Calculated properties

monoclinic HfO2 (space group #14), Cu substitutional on Hf, charge -1, spin 1, about C1 symmetry, nucleus: Hf with 7 O at 2.03 to 2.26 Å, 3.79 Å from the atom with the most spin; DD-PBE0 on HSE06 geometries (remark: hardly checked against measurements for such a metal; the ground state is unsure; the isotropic part lacks core polarization); A_iso(¹⁷⁷Hf): 13.9 MHz; b(¹⁷⁷Hf) in A∥ = a + 2b: 1.38 MHz
HfSiO4 (space group I41/amd), vacancy of Hf next to interstitial H, charge 0, spin 1/2, about C1 symmetry, nucleus: Hf with 8 O at 2.11 to 2.27 Å, 4.17 Å from the atom with the most spin; HSE (remark: this charge is never the stable one; the isotropic part lacks core polarization); A_iso(¹⁷⁷Hf): -1.36 MHz; b(¹⁷⁷Hf) in A∥ = a + 2b: 0.14 MHz
InGaZnO4 (space group P2/m), Hf on In's site next to interstitial O, Ga and Zn ordered in rows, charge +2, spin 1/2, on the In site with 6 O at a mean 2.19 Å, about Cs symmetry, nucleus: Hf with 7 O at 2.04 to 2.30 Å, part of the defect, 2.3 Å from the atom with the most spin; DD-PBE0 on HSE06 geometries (remark: the isotropic part lacks core polarization); A_iso(¹⁷⁷Hf): -7.78 MHz; b(¹⁷⁷Hf) in A∥ = a + 2b: -0.55 MHz
ordered Hf0.5Zr0.5O2 (space group #7), zirconium–oxygen divacancy, polar orthorhombic phase, Hf and Zr in alternate (001) planes, charge -3, spin 1/2, on the O site with 1 Hf and 2 Zr at a mean 2.11 Å, about C1 symmetry, nucleus: Hf with 6 O at 2.02 to 2.22 Å, 3.53 Å from the atom with the most spin; r²SCAN on HSE06 geometries (remark: the isotropic part lacks core polarization); A_iso(¹⁷⁷Hf): 199 MHz; b(¹⁷⁷Hf) in A∥ = a + 2b: 8.88 MHz